HSE06 hybrid DFT run on 4H-SiC, Cl on the C site neighboring Be on the Si site, 4H polytype, charge 0, spin 1/2, on the hexagonal site of C and the quasi-cubic site of Si, about C1 symmetry, nucleus: C with 4 Si at 1.83 to 1.90 Å, 1.83 Å from the atom with the most spin, the higher in isotropic coupling's size of 2 such finished: ¹³C hyperfine tensor eigenvalue with the smallest absolute value = 23.6 MHz, intermediate-magnitude principal value of the ¹³C hyperfine tensor = 23.8 MHz, largest-magnitude principal value of the ¹³C hyperfine tensor = 30.1 MHz, core-polarization contribution to the ¹³C isotropic hyperfine coupling constant = -0.34 MHz
HSE06 hybrid DFT run on diamond (C), substitutional Ge atom neighboring a substitutional B atom, charge 0, spin 1/2, about C3v symmetry, nucleus: C with 4 C at 1.52 to 1.56 Å, 4.23 Å from the atom with the most spin, mean of 3 alike finished: ¹³C hyperfine tensor eigenvalue with the smallest absolute value = 3.98 MHz, intermediate-magnitude principal value of the ¹³C hyperfine tensor = 4.12 MHz, largest-magnitude principal value of the ¹³C hyperfine tensor = 11.4 MHz, core-polarization contribution to the ¹³C isotropic hyperfine coupling constant = -2.34 MHz